Relaxed structures from a DFT study of an O vacancy near the interface of orthorhombic Hf0.5Zr0.5O2(100) on amorphous Al2O3

They can include metastable forms and reference structures, such as a clean host or a free molecule. Learned potentials proposed many of the starting structures, and made any amorphous part.

A periodic cell (Al54Hf25O180Zr25, charge +1, net moment 1 μB), relaxed in HSE06:
284
Lattice="11.3069 0 0 0.0483 11.343 0 0 0 24.4208" pbc="T T T"
O 6.213 1.599 0.1
O 7.113 3.963 0.052
O 3.62 8.181 0.121
O 7.525 8.701 0.129
O 4.482 10.793 0.1
O 1.381 3.4 0.17
O 8.628 6.12 0.185
O 4.711 4.508 0.256
O 10.072 10.087 0.389
O 8.997 2.2 0.504
O 11.139 6.47 0.523
O 1.809 10.997 0.524
Zr 6.422 11.103 0.93
Zr 1.914 1.645 1.127
Zr 8.87 4.259 1.142
Zr 4.143 6.396 1.062
Zr 11.098 8.329 1.214
Hf 1.077 5.072 1.411
Hf 9.876 0.632 1.545
Hf 5.543 3.039 1.468
Hf 7.552 7.231 1.519
Hf 3.251 9.743 1.458
O 3.778 1.843 1.817
O 8.16 10.976 1.972
O 10.641 4.079 2.094
O 1.535 8.617 2.066
O 5.896 6.277 2.322
O 9.456 7.936 2.427
O 0.416 1.162 2.489
O 2.793 5.659 2.524
O 5.092 10.224 2.467
O 7.3 3.436 2.572
O 6.055 1.233 2.713
O 3.855 8.016 2.746
O 1.621 3.416 2.79
O 8.353 5.685 2.809
O 10.565 10.307 2.866
O 0.385 6.419 3.105
O 7.116 8.581 3.115
O 2.652 10.962 3.115
O 9.398 1.792 3.215
O 4.884 3.986 3.216
Zr 4.35 0.643 3.719
Zr 8.804 9.689 3.696
Zr 11.142 2.906 3.776
Zr 2.102 7.454 3.763
Zr 6.592 5.142 3.868
Hf 7.561 1.855 4.075
Hf 3.071 4.083 4.105
Hf 9.896 6.373 4.065
Hf 5.343 8.658 4.09
Hf 0.807 10.919 4.093
O 3.196 2.039 4.635
O 0.958 8.882 4.648
O 7.75 11.145 4.643
O 10.017 4.356 4.683
O 5.552 6.644 4.882
O 0.16 1.298 5.125
O 2.437 5.846 5.126
O 9.231 8.118 5.09
O 4.708 10.393 5.114
O 6.939 3.549 5.194
O 5.812 1.31 5.378
O 1.318 3.565 5.419
O 8.1 5.843 5.401
O 3.547 8.136 5.352
O 10.392 10.381 5.44
O 8.854 2.052 5.832
O 4.36 4.328 5.84
O 11.144 6.594 5.805
O 6.655 8.896 5.798
O 2.109 11.105 5.828
Zr 1.952 1.796 6.408
Zr 8.732 4.088 6.411
Zr 4.124 6.379 6.368
Zr 11.045 8.653 6.397
Zr 6.52 10.919 6.391
Hf 9.982 0.62 6.723
Hf 5.491 2.886 6.748
Hf 0.927 5.145 6.738
Hf 7.855 7.487 6.659
Hf 3.273 9.713 6.732
O 3.779 1.748 7.315
O 10.541 4.045 7.341
O 1.563 8.593 7.299
O 8.321 10.828 7.322
O 0.455 1.12 7.729
O 2.703 5.659 7.71
O 9.558 7.959 7.745
O 7.266 3.416 7.779
O 5.058 10.207 7.794
O 3.937 7.921 7.95
O 6.139 1.161 8.044
O 8.315 5.753 7.978
O 10.656 10.205 8.035
O 1.585 3.394 8.063
O 7.178 8.486 8.402
O 9.411 1.768 8.482
O 4.9 4.019 8.474
O 0.379 6.313 8.461
O 2.701 10.813 8.488
Zr 2.133 7.382 9.006
Zr 4.394 0.58 9.058
Zr 11.104 2.853 9.066
Zr 6.637 5.094 9.083
Zr 8.857 9.707 9.086
Hf 0.838 10.812 9.302
Hf 7.621 1.826 9.429
Hf 3.094 3.994 9.365
Hf 9.873 6.374 9.35
Hf 5.412 8.581 9.379
O 5.412 6.534 9.735
O 3.207 1.971 9.948
O 0.961 8.807 9.922
O 10.054 4.358 9.99
O 7.728 11.162 9.973
O 2.467 5.73 10.233
O 0.208 1.187 10.301
O 7.029 3.565 10.371
O 9.31 8.098 10.396
O 4.758 10.328 10.497
O 8.08 5.859 10.566
O 3.557 8.052 10.63
O 10.315 10.42 10.628
O 5.748 1.337 10.726
O 1.309 3.481 10.727
O 6.814 8.895 10.964
O 8.906 2.014 11.163
O 4.391 4.24 11.212
O 11.121 6.598 11.168
O 2.129 10.927 11.184
Zr 1.875 1.553 11.539
Zr 4.098 6.273 11.626
Zr 11.07 8.745 11.647
Zr 8.637 4.148 11.685
Zr 6.513 10.85 11.707
Hf 0.802 5.053 11.903
Hf 7.882 7.412 11.958
Hf 3.397 9.527 12.105
Hf 10.01 0.603 12.188
Hf 5.326 2.725 12.24
O 5.903 6.848 12.301
O 10.456 4.12 12.661
O 2.368 5.923 12.723
O 8.442 10.68 12.712
O 3.41 1.985 12.765
O 1.513 8.527 12.775
O 0.387 1.641 12.932
O 7.104 3.372 12.974
O 8.314 5.706 13.105
O 9.678 8.085 13.117
O 5.212 9.779 13.148
O 11.134 10.348 13.098
O 6.098 0.902 13.218
O 3.82 7.699 13.408
O 7.386 8.256 13.814
O 9.428 1.975 13.906
O 1.363 3.88 13.909
Al 5.626 7.801 13.873
O 2.88 10.429 13.891
Al 10.971 2.978 13.957
Al 2.116 7.158 14.046
O 4.41 3.8 14.136
Al 8.668 9.505 14.084
Al 2.884 2.907 14.196
Al 1.206 9.912 14.195
Al 7.922 2.727 14.378
O 0.314 6.374 14.45
Al 10.181 7.359 14.732
Al 7.681 5.746 14.754
O 5.925 6.086 14.77
Al 6.398 0.33 14.851
Al 4.205 9.944 15.02
Al 4.473 5.179 15.199
O 2.755 5.819 15.343
O 1.593 8.424 15.281
O 7.773 10.547 15.268
O 8.093 4.145 15.421
Al 0.963 4.972 15.405
O 10.039 9.058 15.385
O 6.996 1.811 15.504
O 2.325 2.1 15.549
O 5.269 8.525 15.476
O 10.804 3.876 15.589
O 0.776 10.973 15.633
O 8.924 6.61 15.728
O 5.058 11.318 15.805
Al 1.654 0.898 16.515
O 3.231 9.937 16.532
Al 11.009 9.968 16.584
Al 9.369 3.993 16.665
O 4.442 4.904 16.952
Al 6.117 8.15 16.99
Al 2.202 8.638 16.951
Al 8.203 10.308 16.967
Al 7.324 1.996 17.201
O 1.162 5.244 17.222
O 9.076 2.331 17.279
O 7.853 8.631 17.324
O 6.649 6.462 17.415
O 9.808 10.905 17.439
Al 2.917 5.665 17.488
Al 4.335 11.001 17.498
Al 8.553 6.885 17.671
O 7.298 0.301 17.764
O 0.465 1.38 17.755
O 3.085 7.385 17.773
O 0.706 9.167 17.804
O 2.786 0.639 17.858
O 6.441 3.232 17.904
Al 5.935 4.869 17.914
O 5.343 9.419 17.921
O 8.981 5.086 17.991
Al 10.106 1.202 18.206
O 10.319 7.156 18.268
Al 0.207 5.858 18.6
O 5.052 0.288 19.013
Al 1.635 1.086 19.179
O 3.096 5.348 19.305
Al 0.035 8.342 19.309
Al 6.885 0.106 19.478
O 1.207 7.006 19.49
Al 4.99 9.227 19.607
O 5.849 4.952 19.68
O 7.966 6.811 19.733
O 10.174 2.106 19.773
O 1.659 2.842 19.753
O 10.838 4.734 19.776
Al 3.048 7.251 19.763
O 3.213 9.206 19.84
O 4.981 7.488 19.875
O 8.749 0.169 20.046
Al 9.028 5.143 19.962
O 0.519 11.188 19.986
O 9.825 8.905 20.15
Al 3.036 3.883 20.249
O 4.434 2.837 20.331
O 8.107 3.704 20.323
Al 4.432 1.082 20.447
O 6.789 1.636 20.369
Al 0.062 3.197 20.409
Al 6.292 6.468 20.361
O 6.404 10.014 20.365
O 2.752 0.547 20.516
Al 6.258 3.386 20.469
Al 8.58 1.974 20.643
Al 10.236 10.597 20.667
Al 2.049 10.243 20.75
O 0.819 8.945 20.977
Al 8.894 7.702 21.147
O 9.311 6.002 21.575
O 3.03 7.178 21.814
O 2.495 4.298 21.942
O 4.993 0.302 21.97
O 0.193 2.764 22.123
O 6.394 6.271 22.104
O 7.738 8.712 22.056
Al 6.309 10.298 22.113
O 6.208 3.537 22.288
O 8.718 2.074 22.416
Al 0.264 8.122 22.413
O 2.779 10.099 22.424
O 10.281 10.567 22.42
O 0.461 6.364 22.455
Al 2.12 5.908 22.649
O 5.293 8.897 22.582
Al 3.588 8.556 22.807
Al 1.77 2.982 22.915
O 9.863 7.99 22.919
Al 3.631 0.145 23.107
Al 6.588 7.789 23.137
Al 10.055 6.014 23.296
O 2.718 1.607 23.398
Al 7.263 2.509 23.377
Al 10.172 2.48 23.425
Al 6.053 4.991 23.419
Al 8.841 9.586 23.41
O 7.415 10.871 23.399
O 10.035 4.238 23.788
O 0.806 8.95 23.836
Al 0.234 10.686 23.819
O 11.137 1.101 24.232
O 2.429 5.835 24.378
O 5.946 6.686 24.38

A periodic cell (Al54Hf25O180Zr25), relaxed in HSE06:
284
Lattice="11.3069 0 0 0.0483 11.343 0 0 0 24.4208" pbc="T T T"
O 6.208 1.599 0.103
O 7.113 3.965 0.061
O 3.622 8.175 0.126
O 7.536 8.679 0.113
O 4.481 10.782 0.098
O 1.384 3.394 0.171
O 4.707 4.5 0.247
O 8.631 6.108 0.178
O 10.077 10.073 0.391
O 8.978 2.188 0.489
O 11.139 6.46 0.515
O 1.81 10.991 0.52
Zr 6.414 11.11 0.946
Zr 1.915 1.64 1.134
Zr 4.148 6.388 1.066
Zr 8.872 4.253 1.15
Zr 11.108 8.313 1.231
Hf 1.08 5.068 1.419
Hf 9.872 0.621 1.549
Hf 5.542 3.043 1.474
Hf 7.557 7.221 1.516
Hf 3.25 9.736 1.469
O 3.779 1.839 1.81
O 8.157 10.969 1.962
O 10.649 4.059 2.082
O 1.542 8.615 2.077
O 5.913 6.233 2.285
O 9.451 7.931 2.415
O 0.417 1.153 2.486
O 2.798 5.653 2.524
O 5.09 10.222 2.466
O 7.308 3.424 2.569
O 6.054 1.228 2.712
O 1.625 3.415 2.794
O 8.363 5.677 2.801
O 3.857 8.011 2.757
O 10.561 10.301 2.871
O 0.382 6.429 3.09
O 7.109 8.566 3.11
O 2.651 10.966 3.113
O 9.4 1.784 3.207
O 4.886 3.975 3.22
Zr 4.35 0.643 3.729
Zr 8.804 9.665 3.71
Zr 11.148 2.898 3.782
Zr 2.114 7.433 3.797
Zr 6.6 5.136 3.873
Hf 7.566 1.846 4.079
Hf 3.074 4.094 4.12
Hf 9.892 6.373 4.075
Hf 5.34 8.655 4.101
Hf 0.808 10.904 4.099
O 3.201 2.038 4.635
O 7.741 11.129 4.636
O 10.024 4.348 4.673
O 0.973 8.876 4.659
O 5.535 6.636 4.81
O 0.161 1.288 5.122
O 2.417 5.829 5.121
O 9.233 8.109 5.074
O 4.699 10.396 5.112
O 6.951 3.539 5.187
O 5.817 1.309 5.379
O 1.323 3.55 5.419
O 8.113 5.833 5.388
O 3.581 8.114 5.394
O 10.389 10.374 5.442
O 8.86 2.043 5.823
O 4.367 4.328 5.845
O 11.146 6.586 5.803
O 6.637 8.885 5.811
O 2.111 11.103 5.826
Zr 1.961 1.79 6.409
Zr 8.741 4.092 6.415
Zr 4.258 6.369 6.443
Zr 11.012 8.634 6.402
Zr 6.516 10.915 6.394
Hf 9.985 0.621 6.723
Hf 5.506 2.898 6.75
Hf 0.965 5.15 6.726
Hf 7.754 7.427 6.71
Hf 3.261 9.697 6.735
O 3.786 1.743 7.309
O 10.566 4.021 7.319
O 1.539 8.6 7.305
O 8.32 10.841 7.319
O 0.461 1.118 7.727
O 2.733 5.666 7.712
O 7.281 3.397 7.773
O 9.535 7.951 7.755
O 5.052 10.203 7.787
O 6.141 1.154 8.042
O 8.391 5.712 7.986
O 3.903 7.944 7.994
O 10.652 10.206 8.034
O 1.602 3.397 8.059
O 7.193 8.517 8.443
O 9.418 1.771 8.482
O 4.903 3.998 8.488
O 0.384 6.305 8.451
O 2.698 10.819 8.49
Zr 4.394 0.578 9.048
Zr 6.617 5.152 9.015
Zr 2.121 7.381 9.008
Zr 11.108 2.864 9.052
Zr 8.861 9.715 9.078
Hf 9.877 6.393 9.345
Hf 0.836 10.815 9.296
Hf 7.616 1.846 9.419
Hf 3.098 4.001 9.367
Hf 5.404 8.56 9.372
O 5.384 6.53 9.785
O 3.21 1.969 9.946
O 0.953 8.813 9.926
O 10.076 4.37 9.994
O 7.732 11.168 9.978
O 2.456 5.731 10.241
O 0.214 1.192 10.294
O 7.033 3.578 10.351
O 9.31 8.116 10.41
O 8.078 5.881 10.548
O 4.755 10.325 10.496
O 10.322 10.432 10.631
O 5.747 1.339 10.716
O 1.314 3.48 10.722
O 3.539 8.052 10.658
O 6.794 8.891 10.992
O 8.911 2.025 11.159
O 4.372 4.239 11.225
O 11.128 6.614 11.17
O 2.127 10.926 11.19
Zr 1.879 1.557 11.531
Zr 4.096 6.275 11.637
Zr 11.068 8.754 11.648
Zr 8.626 4.159 11.653
Zr 6.518 10.85 11.693
Hf 0.798 5.057 11.887
Hf 7.879 7.415 11.956
Hf 3.398 9.533 12.106
Hf 10.011 0.611 12.177
Hf 5.331 2.727 12.218
O 5.901 6.843 12.322
O 10.453 4.128 12.655
O 2.353 5.928 12.731
O 8.444 10.68 12.709
O 3.414 1.984 12.763
O 1.509 8.535 12.787
O 0.387 1.645 12.926
O 7.101 3.377 12.964
O 8.313 5.707 13.097
O 9.68 8.086 13.124
O 11.127 10.354 13.108
O 6.103 0.903 13.207
O 5.208 9.782 13.172
O 3.817 7.7 13.428
O 7.39 8.254 13.824
O 9.43 1.975 13.904
Al 10.967 2.985 13.944
O 1.364 3.877 13.914
Al 5.628 7.803 13.881
O 2.877 10.434 13.896
Al 2.11 7.163 14.049
O 4.408 3.805 14.139
Al 8.673 9.506 14.078
Al 2.888 2.906 14.191
Al 1.206 9.913 14.193
Al 7.921 2.728 14.362
O 0.312 6.377 14.467
Al 7.682 5.745 14.744
Al 10.178 7.359 14.736
Al 6.402 0.325 14.837
O 5.929 6.085 14.784
Al 4.215 9.942 15.009
Al 4.473 5.179 15.201
O 1.587 8.427 15.289
O 7.78 10.546 15.265
O 8.093 4.143 15.412
Al 0.964 4.968 15.403
O 2.755 5.819 15.355
O 10.037 9.056 15.397
O 7.004 1.804 15.492
O 5.276 8.523 15.486
O 2.342 2.097 15.55
O 10.803 3.875 15.586
O 0.78 10.972 15.637
O 8.921 6.604 15.73
O 5.068 11.314 15.804
Al 1.661 0.897 16.51
O 3.243 9.93 16.529
Al 11.017 9.963 16.586
Al 9.367 3.993 16.655
O 4.444 4.903 16.955
Al 6.123 8.148 16.995
Al 2.208 8.638 16.951
Al 8.213 10.305 16.961
Al 7.329 1.989 17.188
O 1.162 5.234 17.225
O 9.081 2.329 17.271
O 7.859 8.629 17.328
O 6.65 6.462 17.427
O 9.817 10.904 17.44
Al 2.917 5.662 17.483
Al 4.343 10.997 17.494
Al 8.556 6.88 17.672
O 7.308 0.297 17.761
O 0.473 1.381 17.753
O 3.083 7.381 17.778
O 0.713 9.165 17.81
O 2.789 0.629 17.856
O 6.448 3.23 17.883
Al 5.939 4.863 17.913
O 5.347 9.415 17.929
O 8.986 5.08 17.989
Al 10.114 1.204 18.195
O 10.324 7.15 18.266
Al 0.208 5.85 18.599
O 5.058 0.297 19.004
Al 1.641 1.077 19.177
O 3.098 5.341 19.305
Al 0.04 8.336 19.311
Al 6.886 0.103 19.474
O 1.207 6.996 19.493
Al 4.992 9.215 19.613
O 5.856 4.94 19.68
O 7.974 6.804 19.732
O 10.176 2.095 19.768
O 1.663 2.833 19.754
O 10.841 4.723 19.774
Al 3.049 7.241 19.765
O 3.216 9.197 19.842
O 4.985 7.476 19.875
Al 9.033 5.136 19.962
O 0.523 11.181 19.987
O 8.746 0.159 20.055
O 9.829 8.9 20.147
O 4.437 2.834 20.34
O 8.112 3.695 20.32
Al 3.037 3.877 20.251
Al 4.438 1.076 20.447
O 6.79 1.633 20.365
Al 0.065 3.186 20.409
Al 6.301 6.459 20.356
O 6.398 10.016 20.365
O 2.758 0.537 20.51
Al 6.264 3.381 20.486
Al 8.581 1.965 20.642
Al 10.238 10.591 20.669
Al 2.053 10.235 20.752
O 0.823 8.937 20.978
Al 8.903 7.696 21.152
O 9.317 5.991 21.572
O 3.033 7.171 21.816
O 2.496 4.292 21.942
O 4.992 0.296 21.972
O 7.738 8.709 22.046
O 0.197 2.754 22.121
O 6.406 6.26 22.096
Al 6.311 10.294 22.117
O 6.225 3.528 22.298
O 8.725 2.065 22.411
Al 0.267 8.114 22.416
O 2.782 10.091 22.423
O 10.288 10.56 22.422
O 0.465 6.356 22.451
O 5.295 8.889 22.576
Al 2.123 5.902 22.654
Al 3.591 8.549 22.815
Al 1.772 2.976 22.919
O 9.863 7.983 22.904
Al 3.631 0.138 23.112
Al 6.593 7.781 23.129
Al 10.058 6.002 23.299
O 2.718 1.599 23.392
Al 7.287 2.502 23.403
Al 10.174 2.47 23.425
Al 6.056 4.986 23.422
Al 8.842 9.578 23.415
O 7.416 10.863 23.402
O 10.035 4.226 23.784
O 0.808 8.937 23.84
Al 0.237 10.675 23.828
O 11.132 1.093 24.234
O 2.429 5.83 24.381
O 5.937 6.682 24.362

A periodic cell (Al54Hf25O180Zr25, charge -1, net moment 1 μB), relaxed in HSE06:
284
Lattice="11.3069 0 0 0.0483 11.343 0 0 0 24.4208" pbc="T T T"
O 6.203 1.608 0.106
O 7.113 3.975 0.074
O 3.626 8.178 0.13
O 7.547 8.671 0.1
O 4.482 10.78 0.095
O 1.386 3.4 0.17
O 8.634 6.109 0.175
O 4.707 4.507 0.25
O 10.083 10.07 0.392
O 8.959 2.19 0.471
O 11.142 6.461 0.506
O 1.814 10.999 0.513
Zr 6.406 11.128 0.963
Zr 1.915 1.648 1.142
Zr 4.153 6.397 1.079
Zr 8.875 4.261 1.156
Zr 11.117 8.308 1.248
Hf 1.084 5.077 1.43
Hf 5.541 3.055 1.486
Hf 7.561 7.231 1.52
Hf 3.251 9.742 1.478
Hf 9.868 0.621 1.553
O 3.781 1.85 1.802
O 8.154 10.975 1.948
O 10.652 4.064 2.076
O 1.552 8.625 2.085
O 5.913 6.247 2.3
O 9.446 7.94 2.396
O 0.417 1.154 2.482
O 2.804 5.661 2.53
O 5.088 10.236 2.467
O 7.313 3.434 2.573
O 6.055 1.24 2.71
O 1.622 3.421 2.791
O 8.369 5.685 2.795
O 3.87 8.014 2.76
O 10.55 10.308 2.876
O 0.385 6.45 3.072
O 7.104 8.579 3.093
O 2.651 10.974 3.108
O 9.399 1.796 3.193
O 4.89 3.987 3.228
Zr 4.352 0.651 3.737
Zr 8.794 9.665 3.727
Zr 11.151 2.898 3.788
Zr 2.136 7.432 3.825
Zr 6.618 5.146 3.882
Hf 7.571 1.862 4.086
Hf 3.07 4.103 4.136
Hf 9.902 6.375 4.08
Hf 5.342 8.66 4.122
Hf 0.809 10.897 4.104
O 3.178 2.028 4.617
O 7.756 11.163 4.625
O 10.02 4.343 4.664
O 0.981 8.875 4.662
O 5.608 6.651 4.864
O 9.263 8.112 5.04
O 0.157 1.282 5.114
O 2.384 5.827 5.124
O 4.708 10.409 5.106
O 6.957 3.552 5.194
O 5.816 1.332 5.371
O 1.311 3.542 5.417
O 8.137 5.845 5.384
O 3.616 8.114 5.391
O 10.387 10.374 5.444
O 8.867 2.054 5.819
O 4.305 4.277 5.849
O 11.144 6.574 5.801
O 6.709 8.948 5.765
O 2.109 11.096 5.822
Zr 1.968 1.783 6.406
Zr 8.739 4.109 6.423
Zr 10.987 8.621 6.401
Zr 6.513 10.943 6.39
Zr 4.38 6.328 6.538
Hf 9.983 0.626 6.718
Hf 0.992 5.152 6.725
Hf 7.662 7.418 6.72
Hf 3.244 9.668 6.731
Hf 5.513 2.93 6.761
O 3.786 1.73 7.298
O 10.566 4.018 7.316
O 1.509 8.595 7.302
O 8.321 10.866 7.317
O 0.461 1.115 7.722
O 2.745 5.652 7.749
O 9.507 7.944 7.743
O 7.317 3.356 7.808
O 5.046 10.188 7.76
O 6.137 1.144 8.039
O 8.376 5.705 7.981
O 3.823 7.969 8.041
O 10.65 10.202 8.029
O 1.598 3.389 8.055
O 0.367 6.299 8.444
O 9.426 1.754 8.493
O 4.89 3.943 8.524
O 7.212 8.559 8.452
O 2.689 10.817 8.486
Zr 4.384 0.568 9.029
Zr 11.101 2.863 9.044
Zr 6.597 5.131 8.988
Zr 2.094 7.372 9.021
Zr 8.866 9.723 9.062
Hf 9.857 6.398 9.329
Hf 5.399 8.519 9.321
Hf 0.832 10.817 9.288
Hf 7.61 1.845 9.416
Hf 3.078 4.003 9.371
O 5.339 6.498 9.779
O 3.197 1.956 9.938
O 0.942 8.82 9.931
O 10.064 4.371 9.988
O 7.735 11.165 9.983
O 0.213 1.189 10.295
O 2.418 5.722 10.269
O 7.005 3.567 10.377
O 9.305 8.121 10.409
O 8.07 5.882 10.543
O 4.747 10.31 10.481
O 10.321 10.436 10.633
O 5.74 1.324 10.701
O 1.306 3.471 10.72
O 3.519 8.035 10.682
O 6.773 8.873 10.993
O 8.912 2.031 11.161
O 4.348 4.234 11.236
O 11.121 6.619 11.165
O 2.124 10.921 11.194
Zr 1.884 1.553 11.525
Zr 8.624 4.163 11.644
Zr 4.086 6.269 11.645
Zr 11.06 8.756 11.644
Zr 6.511 10.833 11.67
Hf 0.801 5.065 11.871
Hf 7.871 7.414 11.945
Hf 3.399 9.53 12.094
Hf 10.011 0.611 12.164
Hf 5.348 2.726 12.182
O 5.896 6.83 12.327
O 10.457 4.132 12.649
O 2.342 5.926 12.748
O 8.443 10.675 12.701
O 3.424 1.987 12.752
O 1.501 8.534 12.794
O 0.387 1.644 12.921
O 7.1 3.38 12.967
O 8.315 5.707 13.095
O 9.677 8.084 13.127
O 11.118 10.354 13.113
O 6.108 0.897 13.189
O 5.205 9.777 13.18
O 3.814 7.696 13.444
O 7.388 8.249 13.822
O 9.433 1.978 13.906
Al 10.969 2.987 13.934
O 1.367 3.869 13.924
Al 5.627 7.801 13.88
O 2.876 10.432 13.893
O 4.407 3.811 14.145
Al 2.104 7.167 14.053
Al 8.673 9.503 14.066
Al 2.897 2.902 14.184
Al 1.205 9.912 14.184
Al 7.922 2.727 14.357
O 0.308 6.379 14.482
Al 7.68 5.742 14.737
Al 10.172 7.357 14.735
Al 6.403 0.32 14.817
O 5.93 6.085 14.794
Al 4.219 9.939 14.995
Al 4.473 5.18 15.204
O 1.582 8.43 15.294
O 7.782 10.543 15.258
O 8.09 4.14 15.412
Al 0.963 4.965 15.403
O 2.753 5.821 15.372
O 10.031 9.051 15.402
O 7.008 1.796 15.483
O 2.363 2.081 15.543
O 5.281 8.522 15.489
O 10.801 3.874 15.586
O 0.781 10.97 15.635
O 8.916 6.601 15.733
O 5.075 11.309 15.797
Al 1.668 0.892 16.503
O 3.25 9.928 16.524
Al 11.021 9.957 16.581
Al 9.366 3.992 16.651
O 4.446 4.906 16.961
Al 6.126 8.149 16.995
Al 2.212 8.641 16.95
Al 8.218 10.303 16.951
Al 7.33 1.985 17.178
O 1.16 5.228 17.229
O 9.082 2.328 17.268
O 7.861 8.63 17.33
O 6.651 6.463 17.436
O 9.822 10.904 17.436
Al 2.915 5.665 17.475
Al 4.349 10.995 17.486
O 0.479 1.383 17.747
Al 8.557 6.878 17.67
O 7.314 0.295 17.758
O 3.081 7.383 17.782
O 0.716 9.166 17.812
O 2.791 0.622 17.853
O 6.453 3.231 17.867
Al 5.941 4.861 17.915
O 5.349 9.414 17.932
O 8.989 5.079 17.989
Al 10.119 1.205 18.187
O 10.326 7.15 18.266
Al 0.208 5.849 18.599
O 5.062 0.308 18.995
Al 1.644 1.075 19.172
O 3.099 5.341 19.304
Al 0.042 8.336 19.311
Al 6.887 0.104 19.47
O 1.206 6.995 19.494
Al 4.994 9.21 19.616
O 5.862 4.934 19.683
O 7.978 6.802 19.734
O 10.179 2.094 19.762
O 1.667 2.833 19.752
O 10.844 4.721 19.775
Al 3.049 7.239 19.767
O 3.218 9.194 19.843
O 4.987 7.472 19.875
Al 9.035 5.136 19.964
O 0.525 11.183 19.984
O 8.746 0.158 20.056
O 9.831 8.901 20.143
O 8.116 3.695 20.319
Al 3.039 3.879 20.254
Al 4.442 1.076 20.446
O 6.792 1.635 20.361
O 4.439 2.836 20.35
Al 0.068 3.183 20.407
Al 6.305 6.456 20.359
O 6.393 10.022 20.366
O 2.763 0.535 20.503
Al 6.269 3.381 20.505
Al 8.583 1.963 20.64
Al 10.24 10.592 20.67
Al 2.056 10.235 20.752
O 0.824 8.937 20.977
Al 8.909 7.697 21.157
O 9.321 5.989 21.572
O 3.036 7.174 21.819
O 2.497 4.297 21.943
O 4.99 0.296 21.97
O 7.737 8.709 22.038
O 0.201 2.754 22.119
O 6.407 6.258 22.098
Al 6.312 10.296 22.121
O 6.242 3.526 22.311
O 8.732 2.065 22.404
O 0.469 6.358 22.448
Al 0.271 8.116 22.419
O 2.785 10.092 22.42
O 10.294 10.563 22.421
O 5.296 8.887 22.573
Al 2.126 5.905 22.662
Al 3.593 8.552 22.822
Al 1.774 2.98 22.922
O 9.864 7.987 22.891
Al 3.631 0.14 23.116
Al 6.597 7.781 23.131
Al 10.062 6.003 23.304
O 2.72 1.604 23.385
Al 7.314 2.503 23.432
Al 10.176 2.471 23.424
Al 6.058 4.987 23.433
Al 8.843 9.581 23.42
O 7.419 10.865 23.402
O 10.035 4.225 23.78
O 0.812 8.937 23.843
Al 0.24 10.676 23.835
O 11.127 1.097 24.236
O 2.432 5.836 24.386
O 5.939 6.684 24.365
